At the DFT (r2SCAN) level, BaCa7Cu8N8 (I-4m2) shows a shear modulus of 47 GPa and a Young's modulus of 122 GPa.
According to DFT (r2SCAN), Ni21Cd5In9Sb7 (P-6) has a shear modulus of 54 GPa and a Young's modulus of 141 GPa.